First-principles data

## TaSe2 in P63/mmc, sheet, 4 layers
PBE+D3(BJ) results
D(E) averaged from about 0.2 eV below to about 0.2 eV above EF: 0.768 states/eV per atom

## Ti2BC, film, in (100) orientation,, about 9 Å thick (on the ordered crystal's own axes)
DFT-PBEsol results
D(E) averaged from about 0.2 eV below to about 0.2 eV above EF: 0.353 states/eV per atom

## Mn3FeTe4(10-10) surface in P-3m1, no. 164, 10.6 Å film
DFT-PBEsol results
D(E) averaged from about 0.2 eV below to about 0.2 eV above EF: 0.792 states/eV per atom
spin polarization ratio near the Fermi energy: -8.85 %
maximum local spin moment: 3.696 Bohr magnetons

## BaNiS2 in P4/nmm, no. 129
DFT-PBEsol results
D(E) averaged from about 0.2 eV below to about 0.2 eV above EF: 0.460 states/eV per atom